Calculated properties

Cu(111) with adsorbed CH₃CHO / rev-vdW-DF2 / minimum adsorbate–surface O–Cu distance 2.18 angstrom / length of the longest C-H bond within the adsorbed species 1.12 angstrom / C-C bond length of the adsorbed species 1.49 angstrom / internal C-O bond length of the adsorbate 1.23 angstrom